Calculated properties

Y3Ru3Ga8 (space group C2/m, #12), neutral Ga(i), 28-atom cell by HSE06 => electronic density of states near the Fermi level (within about 0.4 eV) 0.372 states/eV per atom
TaPdNiTe3, neutral v(Te) (next to 3 Pd and 1 Ta) in a sheet, 36-atom cell, from the pure elements by r2SCAN (remark: doubtful: it includes the strain energy of another functional's geometry) => formation energy 1.82 eV